Computed values

## surface reaction SiH3F* → SiH3* + F* on the Ni-terminated δ-Ni2Si(100) surface (axes b < a < c)
rev-vdW-DF2 results
remark: not checked against measurements
ΔE_rxn (species adsorbed separately): 0.21 eV

## gas-phase protolysis RhCp(CO)2 + N2H4 → Rh(NH2NH)(CO)2 + CpH
PW6B95-D3(BJ)//ωB97X-D3(BJ) results
remark: the same calculation in ωB97M-V missed its lab check on transition metals' reaction enthalpies
molar reaction enthalpy ΔrH at T = 298 K: 93.1 kJ/mol

## amorphous phase of In-Ga-Zn-O with 1:1:2 cation stoichiometry, Ga atom (bonded to 4 O; 3.45 Å from the defect) at an O vacancy holding one H (charge -1; as H on metal; the missing O was bonded to 1 In, 1 Ga and 2 Zn; nearest metals Zn at 2.1 Å, In at 2.3 Å, Zn at 2.3 Å, Ga at 2.5 Å and Ga at 3.4 Å)
r²SCAN results
remark: not checked against measurements; a learned potential made the glass; metals trap two of the electrons, and in HSE06 such forms are almost never as stable as charge +1; includes a lasting rearrangement of the glass; without the cell's charged background, about 0.2 eV higher per unit of positive charge; with the core hole its sign may differ
Ga 1s XPS binding energy shift (initial-state approximation) referenced to the mean of all Ga sites in the defect-free film: 0.77 eV
Ga 1s BE shift (initial state only, same atom, defective minus pristine): 0.19 eV

## Sr3Ir4Sn4 (I-43m), r2SCAN structure
LAK results
average Fermi velocity: 2.79 ×10⁵ m/s

## bare Mo(110), reaction C5H13O2Si* → C3H7* + C2H6O2Si* at a full inhibitor layer of trimethoxy(propyl)silane (bound by Si(nPr)(OMe)3 → SiC5H13O2* + CH2O* + ½ H2; 2.0 per nm²), 1.54 nm² cell
transition-state theory on optB88-vdW//r2SCAN+rVV10 results
remark: r2SCAN+rVV10 missed its lab check on layers' densities and losses; a higher saddle may lie on the way
Arrhenius activation energy of the forward reaction at 250 °C: 0.92 eV
log10 of the forward rate constant in s⁻¹ at 250 °C: 4.3
log10 of the site-normalised forward rate (s⁻¹) at 250 °C, reverse step neglected: 4.3

## the gas-phase dissociative electron attachment e⁻ + AuCl(CNMe) → AuCl⁻ + CNMe, CNMe: methyl isocyanide
r2SCAN-D4//ωB97X-D3(BJ) results
remark: not checked against measurements
0 K thermochemical threshold energy: 0.87 eV

## the gas-phase protolysis MoCp(CO)2(NO) + N2H4 → Mo(NH2NH)(CO)2(NO) + CpH
transition-state theory with Eckart tunneling on PBE0-D3(BJ)//ωB97X-D3(BJ) results
remark: the same calculation in ωB97M-V missed its lab check on rates
log10 of the bimolecular rate constant in cm³/(molecule·s) at 100 °C (high-pressure limit): -30.2
log10 of the bimolecular rate constant in cm³/(molecule·s) at 200 °C (high-pressure limit): -27.1
log10 of the bimolecular rate constant in cm³/(molecule·s) at 300 °C (high-pressure limit): -25.0
log10 of the bimolecular rate constant in cm³/(molecule·s) at 400 °C (high-pressure limit): -23.5

## silicon (Fd-3m, #227), undissociated screw dislocation with interstitial Cr at its core,, Burgers vector 1/2⟨110⟩, line along ⟨110⟩, core structure: glide set, reconstructed with a double period, one defect per 15.4 Å of line
HSE06 on r2SCAN geometries results
remark: not checked against measurements
thermodynamically stable defect charge state at the core, midgap Fermi level: 1 e
equilibrium charge state q in the bulk for EF = E_VBM + Eg/2: 1 e
ε(+1/0) − E_VBM,bulk at the core: 0.71 eV

## reaction Rh(acac)3* → Rh(CH3C(O)CHC(CH2)O)(acac)2* + H* on Rh(111) precovered with 0.6 acac per nm², 1.57 nm² cell, acac: acetylacetonate
RPBE//rev-vdW-DF2 results
remark: the reactant is unbound in this method, so this means little
activation energy from the adsorbed reactant: 0.44 eV

## neutral aqueous hydrolysis of SiH2(OH)–SnH3 (a cluster mimicking SiGeSn) at the Si–Sn bond, neat H₂O, direct path not via an adduct, 3 added explicit H₂O
r2SCAN-D4/SMD//B3LYP-D4 results
remark: this method missed its lab check
G(reactant complex) − G(separated reactants) at 25 °C: 12.3 kJ/mol
G(TS1) − G(separated reactants) at 25 °C (forming Si–O and breaking Si–Sn with H transfer): 43.6 kJ/mol
Gibbs free energy of the intermediate (bond cleaved, new group on the central atom) relative to the separated reactants at 25 °C: 5.2 kJ/mol
G_rel of the 2nd TS (H transfer, 25 °C, reference: reactants at infinite separation): 17.2 kJ/mol
Gibbs energy ΔG of the post-reactive complex relative to the reactants at infinite separation (25 °C): -66.8 kJ/mol

## amorphous phase of In-Ga-Zn-O with 1:3:2 cation stoichiometry, Zn atom (bonded to 4 O at 1.90 to 2.06 Å), quenched, defect-free, sample ID 5
r²SCAN results
remark: such values missed their lab check; a learned potential made the glass
C_Q(⁶⁷Zn): -24.2 MHz
asymmetry parameter η of the electric field gradient tensor: 0.28

## TeOCl2 + O⁻ channel of DEA to gaseous TeO2Cl2
PBE0-D3(BJ)//ωB97X-D3(BJ) results
remark: not checked against measurements
0 K thermochemical threshold energy: 0.53 eV